Simulation summary

r2SCAN+SOC run on InGa3Sb2As2 [R3m] finished: atomic volume = 27.2 A^3/atom
MACE-MPA-0 (machine-learned potential) run on In2GaAsSb2 [P3m1] finished: atomic volume = 31.9 A^3/atom
rVV10 run on AuAsS2 [Pm] finished: atomic volume = 24.5 A^3/atom
GGA-PBEsol run on Zr2N2Se [P-3m1] finished: atomic volume = 15.0 A^3/atom
GGA-PBEsol run on V2NbSb [Ama2] finished: atomic volume = 15.7 A^3/atom
r2SCAN+SOC run on MgY2Ni2 [Immm], at 1.5 GPa finished: atomic volume = 19.5 A^3/atom
r²SCAN run on SrRu2O6 [P-31m], -4.5% biaxial strain in the (0001) plane finished: atomic volume = 13.3 A^3/atom
HISS run on TaIr2In [I4/mmm] finished: atomic volume = 15.9 A^3/atom